crystal & functional & remark & result \\
\hline
La2Si2O7 glass & r2SCAN+rVV10 & a learned potential made the glass & ρ 4.70 g/cm^3 \\
amorphous Ge38Sb22Te40 & r2SCAN+rVV10 & a learned potential made the glass & mass density (ρ) 5.63 g/cm^3 \\
non-crystalline cobalt-iron-boron (44 at.% Co, 33 at.% Fe and 23 at.% B) & r2SCAN meta-GGA & a learned potential made the glass & mass density (ρ) 7.84 g/cm^3 \\
Si-Y-B-O glass (cation ratio Si:Y:B = 73:22:5) & r2SCAN+rVV10 & a learned potential made the glass & mass density (ρ) 2.846 g/cm^3; modulus of elasticity 68.053 GPa; average coordination number of the cations 4.423; mean nearest-neighbour bond distance 1.823 Å; formation energy E_f -3.125 eV per atom \\
Si-Y-O glass (cation ratio Si:Y = 58:42) & a learned potential & - & mass density (ρ) 3.529 g/cm^3; atomic number density 72.099 atoms/nm³; average coordination number of the cations 5.062 \\
non-crystalline zirconium-lanthanum-magnesium-tungsten (29 at.% Zr, 28 at.% La, 28 at.% Mg and 15 at.% W) & r2SCAN meta-GGA & a learned potential made the glass & mass density (ρ) 6.333 g/cm^3; average number of nearest neighbors per atom 12.157; mean nearest-neighbour bond distance 3.326 Å; formation energy E_f 0.193 eV per atom \\
amorphous Sb16Se70.6Te13.4 & a learned potential & - & mass density (ρ) 4.878 g/cm^3; atomic number density 31.806 atoms/nm³ \\
tin-germanium-tellurium glass (8 at.% Sn, 6 at.% Ge and 86 at.% Te) & r2SCAN+rVV10 & a learned potential made the glass & mass density (ρ) 5.744 g/cm^3; modulus of elasticity 20.643 GPa; average number of nearest neighbors per atom 2.580; mean nearest-neighbour bond distance 2.858 Å; formation energy E_f 0.057 eV per atom \\